According to DFT (r2SCAN), slip by 1/2[1-10] on (111) in platinum (Fm-3m) (remark: not checked against measurements) has a γ_usf with in-plane atomic positions held fixed and relaxation along the plane normal of 440 mJ/m², a fractional slip displacement at the energy maximum, relaxed only along the plane normal of 0.5 and a τ_max (relaxed only along the normal) of 5.88 GPa.
At the r2SCAN+rVV10//rev-vdW-DF2 level, cyclo[CH(SiCl2)CHCHCHCH]* → cyclo[CH(SiCl)CHCHCHCH]* + Cl* on Si-terminated PtSi(011) (b < a < c) (remark: the same calculation in rev-vdW-DF2 missed its lab check) shows a transition-state energy relative to the adsorbed reactant of 0.49 eV.
According to r2SCAN + one-dimensional multiphonon theory with HSE06 coupling, a substitutional Na impurity at the Ga site in gallium nitride (μ_tot(q = -1) = 1 μB, μ_tot(q = -2) = 0 μB) (remark: other routes probably dominate; such values missed their lab check badly, and real capture can be far faster) has a direct multiphonon-emission cross section for conduction-band electron capture at 300 K, q = -1 of 1.5e-24 cm².
According to ωB97X-D3(BJ), gaseous AlMe(OiPr)⁻ (singlet, anion of: isopropoxo(methyl)aluminium) has a charge on the Al atom from Hirshfeld population analysis (HPA) of -0.15 e, a methyl ligand Hirshfeld charge q(Me) of -0.39 e and an OiPr Hirshfeld charge of -0.47 e.
According to r2SCAN+rVV10, the reaction CH3* + H* → CH4(g) (recombinative desorption) at neighbouring atoms of two dimers in one row (Ge-CH3 and Ge-H) on Si(001) 2×1 surface without co-adsorbates (A = 2.36 nm² per surface cell) (remark: this method missed its lab check on barriers; the reference surface relaxed to a lower form) has an activation energy barrier (Ea) of 2.36 eV and an activation energy of the reverse reaction starting from the adsorbed products of 1.66 eV.
At the transition-state theory on rev-vdW-DF2//r2SCAN+rVV10 level, the etch step CCl4(g) → CCl3 (near the surface, with no covalent bond to it) + Cl (on 1 Ti), where the CCl3 is held as a cation (CCl4 breaking its C-Cl bond) on bare anatase TiO2(101) (surface area of 1.16 nm² per cell) (remark: not checked against measurements; the saddle may be that of another motion) shows a log10 of the reaction rate per free site (s⁻¹) from the gas at 1 Torr and 25 °C of -11.6, a log10 of the reaction rate per free site (s⁻¹) from the gas at 1 Torr and 250 °C of -5.7, a log10 of the reaction rate per free site (s⁻¹) from the gas at 1 Torr and 600 °C of -2.3, a log10 of the unimolecular rate constant in s⁻¹ at 25 °C, adsorbed state to transition state of -7.5, a log10 of the unimolecular rate constant in s⁻¹ at 250 °C, adsorbed state to transition state of 1.4 and a log10 of the unimolecular rate constant in s⁻¹ at 600 °C, adsorbed state to transition state of 6.1.
According to r2SCAN on r2SCAN+rVV10 geometries, a C atom (in C8H20MoN3; bonded to 3 H and C; one of 6 alike) of the adsorbed product of the step O-Mo(NtBu)2(NMe2)* + NH3 → O-Mo(NtBu)2(NH2)* + HNMe2 (earlier: Mo(NtBu)2(NMe2)2 binds at O-H and loses NMe2 as HNMe2) on α-cristobalite SiO2(101) with 4.9 single silanols per nm² (coverage 0.61 per nm²) (remark: the product may have lower forms) has a ground-state partial charge on C from Bader analysis of -0.03 e, a Bader charge of C with the core hole (hole charge included) of -1.10 e, a core-hole-induced increase in the adsorbate's Bader electron count (overestimates CT) of 0.08 and a full span of initial-state C 1s XPS shifts within the set of like atoms (highest − lowest) of 0.30 eV.
According to ωB97M-V//ωB97X-D3(BJ), FeOBr2⁻(g) → FeOBr⁻(g) + Br(g) (remark: not checked against measurements; unsure, as CCSD(T) disagrees) has a reaction energy for dissociation at 0 K of 3.06 eV.
At the rev-vdW-DF2 level, skutterudite nickel triphosphide (remark: not checked against measurements) shows an E_form (from solid Ni and black phosphorus) of -0.33 eV/atom.
According to LAK on r2SCAN geometries, a Zn atom (bonded to 4 O; 3.39 Å from the defect) at an O vacancy holding one H (charge -1; as H on metal; the missing O was bonded to 2 In and 1 Ga; nearest metals In at 1.4 Å, In at 1.8 Å, Ga at 2.3 Å, Zn at 3.4 Å and Zn at 3.4 Å) in amorphous In-Ga-Zn oxide (In:Ga:Zn = 1:3:2) (remark: such values missed their lab check; a learned potential made the glass; metals trap two of the electrons, and in HSE06 such forms are almost never as stable as charge +1) has a ⁶⁷Zn NQCC (C_Q) of 32.4 MHz.
At the scalar-relativistic CCSD(T) level, an isolated Cl⁰–Xe⁰ atom pair (lowest-energy state found, with respect to the isolated atoms) (remark: not checked against measurements) shows a two-body interaction energy at 1.5 Å separation of 27.32 eV, a two-body interaction energy at 1.6 Å separation of 19.01 eV, a two-body interaction energy at 1.8 Å separation of 9.322 eV, a two-body interaction energy at 2 Å separation of 4.423 eV, a two-body interaction energy at 2.2 Å separation of 1.983 eV and a two-body interaction energy at 2.4 Å separation of 0.825 eV.
At the r2SCAN+rVV10 with HSE06 band edges level, a substitutional Bi impurity at the Mo site in 2H-molybdenum disulfide (remark: such peaks were too low in GaN; this method missed its lab check on levels) shows a luminescence band maximum for radiative capture of an electron by the defect with charge 0 of 0.91 eV.